Computed values

| compound | system | method | remark | result |
|---|---|---|---|---|
| amorphous In-Ga-Zn oxide (In:Ga:Zn = 2:1:2) | Zn atom (bonded to 4 O; 2.44 Å from the defect) at interstitial H (charge -1; as H on metal; nearest metals Zn at 1.8 Å, In at 1.9 Å, Zn at 2.4 Å, In at 3.3 Å and Zn at 3.4 Å) | HSE06 on r²SCAN geometries | such values missed their lab check; a learned potential made the glass; usually not the lowest form at this charge | quadrupole coupling C_Q of ⁶⁷Zn 19.3 MHz |
| clean Si(001)-2×1 | reaction AsH3(g) → AsH2* + H* (dissociative adsorption) at neighbouring atoms of two dimers in one row (bare Ge and bare Ge), 2.36 nm² cell | transition-state theory on r²SCAN+rVV10 | this method missed its lab check on barriers; a state with two lone dangling bonds may have a lower, spin-polarized form | log10 of the rate of crossing the barrier in s⁻¹ (from the gas at 1 Torr, per free site, 600 °C) 4.6; log10 of the rate of crossing the barrier in s⁻¹ (from the gas at 1 Torr, per free site, 800 °C) 4.2; log10 of the rate of crossing the barrier in s⁻¹ (from the gas at 1 Torr, per free site, 1000 °C) 4.0; log10 of the rate constant of crossing the barrier in s⁻¹ (from the adsorbed state, 400 °C) 9.7; log10 of the rate constant of crossing the barrier in s⁻¹ (from the adsorbed state, 600 °C) 10.3; log10 of the rate constant of crossing the barrier in s⁻¹ (from the adsorbed state, 800 °C) 10.7 |
| bare TiSi2 (C54) (001) | reaction Si(nPr)(OMe)3 → Si(nPr)(OMe)2* + OMe* (Si(nPr)(OMe)3 = trimethoxy(propyl)silane), supercell area 1.57 nm², p_gas = 10 Pa | transition-state theory on optB88-vdW//r²SCAN+rVV10 | r2SCAN+rVV10 missed its lab check on sticking probabilities; a lower, reacted state exists; includes a rearrangement of the surface; other bonds change too; the product can fall back, so it assumes a further step that takes 1 s; the slab has a lower form | log10 of the net rate per site in s⁻¹, ignoring competing reactions (150 °C) 1.2; log10 of the net rate per site in s⁻¹, ignoring competing reactions (250 °C) 1.1; log10 of the net rate per site in s⁻¹, ignoring competing reactions (350 °C) 0.9; log10 of the net rate per site in s⁻¹, ignoring competing reactions (450 °C) -0.9 |
| the reaction Rh(CH3CH(CH2)CH3)(PF3)2* + H* → Rh(PF3)2* + CH3CH(CH3)CH3* on Al/Rh-terminated RhAl(110) | - | rev-vdW-DF2 | this method missed its lab check | activation barrier from the separately adsorbed reactants 0.34 eV |
| reaction Mo((CH3)3CN)2Cl2* + B* → Mo((CH3)3CN)2Cl* + BCl* on Mo(110) | - | RPBE//rev-vdW-DF2 | the barrier may be far too high, as the path may not begin at the reactant's lowest pose | activation barrier from the separately adsorbed reactants 1.59 eV |
| CH3NCHC(CH2)O/δ-Ni2Si(100) (Ni-terminated, axes b < a < c) | - | RPBE//rev-vdW-DF2 | the same calculation in rev-vdW-DF2 missed its lab check | formation energy (against CH4(g), H2O(g), NH3(g) and H2(g)) 5.91 eV |
| 2H-WS2 (P63/mmc) substitutionally doped with tantalum to 3.7×10²⁰ cm⁻³ (2% of the tungsten sites) | non-SOC calculation, bulk layered phase, ordered array of charge-neutral dopants, undoped lattice constants from r2SCAN+rVV10 | LAK on r²SCAN+rVV10 geometries | not checked against measurements | shift of the valence band edge on doping (aligned at the host's cores) 0.051 eV; spectral weight kept by the valence band edge 97 %; share of the valence band edge on Ta 2.0 %; shift of the conduction band edge on doping (aligned at the host's cores) 0.020 eV; spectral weight kept by the conduction band edge 98 %; share of the conduction band edge on Ta 0.4 % |
| gaseous As(iPr)Cl2⁻ | doublet, anion of: dichloro(isopropyl)arsine | ωB97X-D3(BJ) | - | zero-point energy 2.609 eV |
| solid Zn(phen)(acac)2 | molecular crystal, space group Pbcn, 4 formula units per primitive cell | rev-vdW-DF2 | - | mean Zn-O bond length 2.087 Å; mean Zn-N bond length 2.194 Å; shortest intermolecular H-H contact 2.09 Å; shortest intermolecular O-H contact 2.40 Å; shortest intermolecular C-H contact 2.77 Å; shortest intermolecular Zn-C contact 4.14 Å |
| gas-phase complex formed by MoOF4 and Si(OH)(OSiH3)3 before they react to give MoO(OSi(OSiH3)3)F3 with loss of HF | singlet; second reactant: a molecular model of a lone silanol; surface modeled: silica | PBE0-D3(BJ)//ωB97X-D3(BJ) | not checked against measurements | enthalpy at 298 K relative to the separated reactants -69.3 kJ/mol |
| a rearranged form of fluorinated monoclinic ZrO2(-111), with F, after adsorbing 4.5 HF per nm² | 1.33 nm² cell | r²SCAN+rVV10 | a rebuilt layer, which a real surface needn't reach | mean Bader charge before the modification (surface Zr bonded to 1 F of the added atoms) 2.70 e; mean Bader charge after the modification (surface Zr bonded to 1 F of the added atoms) 2.79 e; mean length of the intact back bonds to F, O before the modification (surface Zr bonded to 1 F of the added atoms) 2.155 Å; mean length of the intact back bonds to F, O after the modification (surface Zr bonded to 1 F of the added atoms) 2.176 Å |
| isolated neutral Mg–Bi atom pair | head-on impact, CM-frame energies, lowest electronic state obtained | scalar-relativistic MP2 | not checked against measurements; lacks spin-orbit coupling, which matters here | distance of closest approach (at 1 eV) 2.253 Å; distance of closest approach (at 3 eV) 2.000 Å; distance of closest approach (at 10 eV) 1.683 Å; distance of closest approach (at 30 eV) 1.373 Å; distance of closest approach (at 100 eV) 1.064 Å |